DFT results

| Formula | System | Functional | Remark | Solution energy at the most stable site (per atom, from triplet O2 gas) [eV] |
|---|---|---|---|---|
| one additional O atom incorporated in an amorphous Ta36Si14N50 matrix | in one cell, at the most stable site, with nearby atoms Si 1.66, Ta 1.99, Ta 2.14 Å away, without zero-point energy | RPBE on rescaled r²SCAN geometries | not checked against measurements; a learned potential made the glass | -3.74 |